First-principles data

According to PBEsol, Fe2Pt [I4/mmm, tetragonal] has a μ_0M (PBEsol) of 1.79 T.